Simulation summary

crystal, symmetry, system, method, remark, result
an isolated pair of neutral Li and Nb atoms, -, "lowest electronic state found, relative to the separate atoms", scalar-relativistic r2SCAN, not checked against measurements, interaction energy at a separation of 0.35 Å 780.8 eV; interaction energy at a separation of 0.4 Å 559.8 eV; interaction energy at a separation of 0.45 Å 407.3 eV; interaction energy at a separation of 0.5 Å 301.5 eV; interaction energy at a separation of 0.6 Å 174.1 eV; interaction energy at a separation of 0.7 Å 106.8 eV
reaction Mo(N(CH3)2)4* → Mo(N(CH3)2)3* + N(CH3)2* on Si-terminated tetragonal MoSi2(112) precovered with 15.7 Si per nm², -, slab cell with a surface area of 1.65 nm², rev-vdW-DF2, this method puts whole depositions too far uphill; the surface itself rearranges; the layer rearranges into a lower form than its reference; an adsorbed state may be short-lived; the search may have missed a lower arrangement of the layer; the layer is metastable, reaction energy for separately adsorbed reactants and products -1.49 eV
bare Ru(0001), -, "band of the Ru-S stretch of S bonded to C and three Ru (mixed with the skeletal bend at Ru bonded to 9 Ru and S; skeletal bend at S bonded to C and three Ru; the higher in wavenumber of 2 such; one mode per cell) at the reacting site after the step EtSH → SEt* + H* (EtSH dissociates at a bond to H), 1.0 nm² cell", DFT (PBEsol), such values missed their lab check in r2SCAN+rVV10; the product may have lower forms, harmonic frequency 387 1/cm
zinc-blende gallium phosphide, F-43m, "N(P), electrically neutral, 1x10^20 defects/cc", PBEsol (partly with r2SCAN force constants) + T-matrix and Boltzmann transport, the same calculation in r2SCAN missed its lab check, mean phonon scattering rate at 0.5 THz due solely to defect-induced IFC changes 0.0015 ns⁻¹; mean phonon scattering rate at 1 THz due solely to defect-induced IFC changes 0.036 ns⁻¹; mean phonon scattering rate at 1.5 THz due solely to defect-induced IFC changes 0.35 ns⁻¹; mean phonon scattering rate at 2 THz due solely to defect-induced IFC changes 2.4 ns⁻¹; mean phonon scattering rate at 3 THz due solely to defect-induced IFC changes 47 ns⁻¹